compound; case; functional; remark; average interatomic distance in the bonds that stretch [angstrom]
bare Al(111); band of the antisymmetric C-H stretch of CH3 bonded to C (4 modes per cell) at the reacting site after the step Ru(dmbd)(CO)3 → Ru(dmbd)(CO)2* + CO* (dmbd = 2,3-dimethylbutadiene), 1.1 nm² cell; rev-vdW-DF2; the product may have lower forms; 1.102